| Compound | Space group | Case | Method | Remark | Highest-frequency Γ mode without LO–TO splitting [cm⁻¹] |
|---|---|---|---|---|---|
| PbCdSSe | P6_3mc | on the lattice of HgCdSSe | r2SCAN meta-GGA | without LO-TO splitting | 335 |
| PbNi2Sn2O7 | I4/mmm | - | r2SCAN meta-GGA | not the ground state; without LO-TO splitting | 784 |
| L10 NbIr | - | -0.5% uniaxial strain along [100] | DFT (PBEsol) | without LO-TO splitting | 211 |
| Li2SrSiS4 | I-42m | - | r2SCAN meta-GGA | without LO-TO splitting | 517 |
| Sr2Mg2SiGe | P4mm | -0.75% uniaxial strain along [110] | PET-OMAD-S (machine-learned potential) | without LO-TO splitting | 285 |
| In3Al4P7 | R3m | +3.6% uniaxial strain along [1-100], other dimensions held | DFT (PBEsol) | without LO-TO splitting | 447 |
| Zn5S3SeTe | R3m | - | DFT (PBEsol) | without LO-TO splitting | 327 |
| CsKPdH2 | R3m | - | DFT (PBEsol) | without LO-TO splitting | 1776 |
| Si7C | I-42m | - | r2SCAN meta-GGA | without LO-TO splitting | 692 |
| ordered Mg0.2Cd0.8O | I-4 | -1.5% uniaxial strain along [001] | MACE-MPA-0 (machine-learned potential) | without LO-TO splitting | 477 |
| Zr3Bi2 | R-3m | on the lattice of Ti3Bi2 | PET-OMat-S (machine-learned potential) | without LO-TO splitting | 279 |
| FeGa2Si | P6_3/mmc | -1.2% biaxial strain in the (0001) plane | PET-OMat-S (machine-learned potential) | without LO-TO splitting | 388 |
| CaMn2P2 | P-3m1 | -1.5% uniaxial strain along [0001] | HSE06 hybrid DFT | doubtful; without LO-TO splitting | 279 |
| Zr3S3SeTe2 | Cm | -1.5% biaxial strain in the (001) plane | rVV10 | without LO-TO splitting | 325 |
| CrCu2Pd | P4/mmm | on the lattice of CrPt2Pd | HSE12 | without LO-TO splitting | 206 |
| LuMgNO | P4/mmm | +1% biaxial strain in the (110) plane | DFT (PBEsol) | without LO-TO splitting | 500 |